Simulation summary

Ag2TiS3 (Cmce), Cl dopant on a S site (ClS)
functional: the study of a defect (r2SCAN+rVV10, against HSE06's band edges)
defect's formation energy in mid-gap, under the growth that favours it: 0.23 eV

Sc2O2Te (P2_1/m), interstitial H atom (H_i)
functional: the study of a defect (r2SCAN+rVV10, against HSE06's band edges)
defect's formation energy in mid-gap, under the growth that favours it: 1.56 eV

ZnAl6As4Se4 (I-42m), Be on Al's site
functional: the study of a defect (r2SCAN+rVV10, against HSE06's band edges, with one trapped carrier's self-interaction removed)
defect's formation energy in mid-gap, under the growth that favours it: 0.62 eV

ordered W0.5Mo0.5S2 (Pnma), interstitial H atom (H_i)
functional: the study of a defect (r2SCAN+rVV10, against HSE06's band edges)
defect's formation energy in mid-gap, under the growth that favours it: 2.17 eV

In4TiS4 (P2_1/c), P dopant on a S site (PS)
functional: the study of a defect (r2SCAN+rVV10, against HSE06's band edges)
defect's formation energy in mid-gap, under the growth that favours it: 0.29 eV

ordered BeSe0.25S0.75 (P6_3mc), P dopant on a S site (PS)
functional: the study of a defect (r2SCAN, against HSE06's band edges, with one trapped carrier's self-interaction removed)
defect's formation energy in mid-gap, under the growth that favours it: 0.40 eV

wurtzite copper iodide, interstitial H atom (H_i)
functional: the study of a defect (r2SCAN+rVV10, against HSE06's band edges)
defect's formation energy in mid-gap, under the growth that favours it: 1.24 eV

ordered Ba0.5Sr0.5TiO3 (R3m), interstitial Na atom (Na_i)
functional: the study of a defect (r2SCAN, against HSE06's band edges)
defect's formation energy in mid-gap, under the growth that favours it: 1.47 eV
mid-gap cost of interstitial Na from its element: 1.47 eV